Simulation summary

r2SCAN run on Cl substituting for Al at the Σ5 (310)[001] symmetric tilt grain boundary in NiAl with the CsCl structure, 1 solute atom per 0.78 nm² (remark: not checked against measurements; a lower, rearranged form isn't counted; the host has moments that may be an artifact) finished: Rice-Wang change in the work of separation per solute atom (negative if embrittling) (solute left where the cleavage finds it) = -3.00 eV, change in the work of separation per area (solute left where the cleavage finds it) = -0.62 J/m², free-surface segregation energy from a substitutional site in bulk NiAl (negative if bound) (solute left where the cleavage finds it) = -5.09 eV
r2SCAN run on Sb at the coincidence interface of Cu(111) with β-Si3N4(0001), one solute atom per 0.50 nm², matched at 9:1 surface cells, rotated by 0°, Si3N4 strained by -0.3% and -0.3% (remark: this method missed its lab check; an idealized interface, with no sites tried inside the Si3N4; the conductor would break within itself first; the fracture surfaces are metastable; includes a transfer of charge that parted faces wouldn't have) finished: Rice-Wang change in the work of separation per solute atom (negative if embrittling) (solute on the Si3N4 fracture surface) = -0.46 eV, change in the work of separation per area (solute on the Si3N4 fracture surface) = -0.15 J/m²
RPBE run on B at the coincidence interface of Ru(0001) with bcc Ta(110), one solute atom per 0.76 nm², matched at 6:5 surface cells, rotated by 19.5°, Ta strained by 0.2% and -1.8% (remark: the same calculation in r2SCAN missed its lab check; an idealized interface, with no sites tried inside the Ta; the conductor would break within itself first) finished: Rice-Wang change in the work of separation per solute atom (negative if embrittling) (solute on the Ru fracture surface) = 0.14 eV
RPBE run on Si at the Σ3 (111)[1-10] symmetric tilt grain boundary in fcc Al, one solute atom per 0.83 nm² (remark: only its sign in r2SCAN was checked against measurements) finished: Rice-Wang change in the work of separation per solute atom (negative if embrittling) (solute at its most stable site on either fracture surface) = -0.07 eV
RPBE run on Ti substituting for Co at the coincidence interface of Si-terminated CoSi2(111) with Ta-terminated WC-type TaN(0001), one solute atom per 0.86 nm², matched at 7:12 surface cells, rotated by 10.9°, TaN strained by -2.2% and -2.2% (remark: the same calculation in r2SCAN missed its lab check; an idealized interface, with no sites tried inside the TaN; the conductor would break within itself first) finished: Rice-Wang change in the work of separation per solute atom (negative if embrittling) (solute on the TaN fracture surface) = 1.35 eV
r2SCAN run on F at the Σ3 (112)[1-10] symmetric tilt grain boundary in fcc Ir, one solute atom per 0.72 nm² (remark: only its sign was checked against measurements) finished: Rice-Wang change in the work of separation per solute atom (negative if embrittling) (solute at its most stable site on either fracture surface) = -3.58 eV, change in the work of separation per area (solute at its most stable site on either fracture surface) = -0.79 J/m²
PBEsol run on P substituting for Si at the Σ5 (310)[001] symmetric tilt grain boundary in fluorite CoSi2, 1 solute atom per 0.89 nm² (remark: not checked against measurements; the fracture surfaces are metastable) finished: Rice-Wang change in the work of separation per solute atom (negative if embrittling) (solute at its most stable site on either fracture surface) = -0.50 eV
RPBE run on Zn at the Σ7 (321)[-111] symmetric tilt grain boundary in bcc Mo, one solute atom per 0.93 nm² (remark: only its sign in r2SCAN was checked against measurements) finished: Rice-Wang change in the work of separation per solute atom (negative if embrittling) (solute at its most stable site on either fracture surface) = -0.81 eV
r2SCAN run on C segregant at the N-terminated Mo(110)/TiN(111) coincidence interface, 1 solute per 0.98 nm², 14:13 surface unit cell match, twist angle 0.8°, TiN strain 0.2% and -2.7% (remark: this method missed its lab check; an idealized interface, with no sites tried inside the TiN; the fracture surfaces are metastable) finished: Rice-Wang change in the work of separation per solute atom (negative if embrittling) (solute on the TiN fracture surface) = 0.63 eV, change in the work of separation per area (solute on the TiN fracture surface) = 0.10 J/m²
PBEsol run on Cl at the Σ9 (114)[1-10] symmetric tilt grain boundary in fcc Rh, one solute atom per 1.23 nm² (remark: only its sign in r2SCAN was checked against measurements; the fracture surfaces are metastable) finished: Rice-Wang change in the work of separation per solute atom (negative if embrittling) (solute at its most stable site on either fracture surface) = -4.41 eV
rev-vdW-DF2 run on Cu dopant at the coincidence-site-lattice interface between Ru(0001) and two stacked graphene sheets, solute coverage of one atom per 0.82 nm², surface unit cells matched 13:16, relative rotation 13.9°, -1% and -1% strain on graphene (remark: the same calculation in r2SCAN missed its lab check; an idealized interface, with no sites tried inside the graphene) finished: Rice-Wang change in the work of separation per solute atom (negative if embrittling) (solute on the graphene fracture surface) = 3.20 eV
RPBE+D4 run on Cl dopant at the coincidence-site-lattice interface between Rh(111) and two stacked graphene sheets, solute coverage of one atom per 0.81 nm², surface unit cells matched 13:16, relative rotation 13.9°, -1.6% and -1.6% strain on graphene (remark: the same calculation in r2SCAN missed its lab check; an idealized interface, with no sites tried inside the graphene) finished: Rice-Wang change in the work of separation per solute atom (negative if embrittling) (solute on the graphene fracture surface) = 0.34 eV